Q: What does DFT (r2SCAN) give for Na₂ScAsS₄ [P2/m, No. 10]?
A: The energy of formation is -1.33 eV/atom.

Q: What does DFT (r2SCAN) give for InAl7N5AsP2 [Pm]?
A: The energy of formation is -0.78 eV/atom.

Q: What does r2SCAN+rVV10 give for Cu₂MnSnSSe₃ [Cm, No. 8]?
A: The energy of formation is -0.53 eV/atom.

Q: What does DFT (r2SCAN) give for NaBiTe₂ [R3̄m, No. 166]?
A: The energy of formation is -0.65 eV/atom.